rev-vdW-DF2 gives H₂* on the Si-terminated hexagonal MoSi₂(101̄1) surface (remark: this method missed its lab check) an adsorption energy (negative if bound) of -0.06 eV. RPA+rSE@PBEsol//r²SCAN+rVV10 predicts that AlMe2Cl adsorbed on amorphous SiO2 with 4.1 Si-CH3 per nm² (coverage 0.69 per nm², intact) (remark: not checked against measurements; one small patch, and a learned potential made the glass; counts from the monomer, though the vapour can be largely dimers) has an adsorption energy (negative if bound) of -0.94 eV. rev-vdW-DF2//r²SCAN+rVV10 gives hydroxylated monoclinic ZrO₂(1̄11) with 2.3 terminal OH, 2.3 bridging OH and 2.3 H₂O per nm², with SiCl₄ adsorbed (intact molecule, surface coverage 0.75 nm^-2) (remark: not checked against measurements; at best metastable, as a reacted form is lower in r2SCAN+rVV10; a bond of the surface opens) an adsorption energy (negative if bound) of -1.13 eV. RPBE-D3//r²SCAN+rVV10 predicts that SiH3(NiPr2) adsorbed on hydroxylated bixbyite Y2O3(111), with 3.1 bridging OH per nm² (coverage 0.52 per nm², intact) (remark: not checked against measurements) has an adsorption energy (negative if bound) of -1.02 eV. rev-vdW-DF2 gives HNMe2 adsorbed on Ir(111), with a quarter layer of O in fcc hollows (2×2) (intact molecule, surface coverage 0.98 nm^-2) (remark: not checked against measurements) an adsorption energy (negative if bound) of -1.61 eV. rev-vdW-DF2 predicts that H₂ on Cp-precovered Ru(101̄5) (2.4 Cp/nm²) (in-plane cell area 1.69 nm²) (remark: this method missed its lab check on clean surfaces; the search may have missed a lower arrangement of the layer) has an adsorption energy (negative if bound) of -0.53 eV. r²SCAN+rVV10 predicts that RuCpEt(CO)2 adsorbed on bare Cu2O(111) (intact molecule, surface coverage 0.81 nm^-2) (remark: not checked against measurements; the surface is metastable, as it has a lower form) has an adsorption energy (negative if bound) of -1.45 eV. rev-vdW-DF2 predicts that SnCl4 adsorbed on bare TiN(100) (coverage 0.86 per nm², intact) (remark: the same calculation in r2SCAN+rVV10 missed its lab check) has an adsorption energy (negative if bound) of -4.91 eV. HSE06-D3//r²SCAN+rVV10 gives Si(OH)(OtBu)3 adsorbed on hydroxylated α-Al2O3(0001), with 15.3 bridging OH per nm² (intact molecule, surface coverage 0.73 nm^-2) (remark: not checked against measurements) an adsorption energy (negative if bound) of -1.66 eV. rev-vdW-DF2 gives MoBr₄ on I-precovered Mo(110) (5.3 I/nm²) (in-plane cell area 1.12 nm²) (remark: this method missed its lab check on clean surfaces; the layer rearranges into a higher form than its reference, and a lower one may exist) an adsorption energy (negative if bound) of -3.20 eV. RPBE-D3//r²SCAN+rVV10 gives aniline adsorbed on hydroxylated anatase TiO2(001), with 4.7 terminal OH per nm² (intact molecule, surface coverage 0.78 nm^-2) (remark: not checked against measurements; the real surface's reconstruction is left out) an adsorption energy (negative if bound) of -0.96 eV. ωB97M-V//r²SCAN+rVV10 predicts that BuPO3H2 adsorbed on hydroxylated monoclinic HfO2(-111), with 2.3 terminal OH and 2.3 bridging OH per nm² (intact molecule, surface coverage 0.76 nm^-2) (remark: not checked against measurements; at best metastable, as a reacted form is lower in r2SCAN+rVV10) has an adsorption energy (negative if bound) of -2.66 eV. rev-vdW-DF2 predicts that NMe3 adsorbed on bare C54-TiSi2(001) (intact molecule, surface coverage 0.64 nm^-2) (remark: not checked against measurements; the thin slab distorts; the surface is metastable, as it has a lower form) has an adsorption energy (negative if bound) of -1.23 eV. ωB97M-V//r²SCAN+rVV10 gives SiH2(NHtBu)2 adsorbed on Ge(100)-(2×1), with one H on each dimer atom (intact molecule, surface coverage 0.39 nm^-2) (remark: not checked against measurements) an adsorption energy (negative if bound) of -0.67 eV. optB88-vdW//rev-vdW-DF2 predicts that Al(CH3)2Cl adsorbed on Al/Ni-terminated NiAl(110) (remark: the same calculation in rev-vdW-DF2 missed its lab check) has an adsorption energy (negative if bound) of -1.21 eV and a formation energy (against Al(s), CH4(g), HCl(g) and H2(g)) of -1.28 eV. rev-vdW-DF2 gives AlCpCl2 adsorbed on Al-terminated θ-CuAl2(001) (remark: this method missed its lab check) an adsorption energy (negative if bound) of -1.75 eV and a formation energy (against Al(s), CH4(g), HCl(g) and H2(g)) of 1.91 eV.